Calculated properties

r2SCAN predicts that the orthorhombic Al4 C4 Si1 (1 0 1) surface [Pnnm] has a surface energy of 1.90 J/m².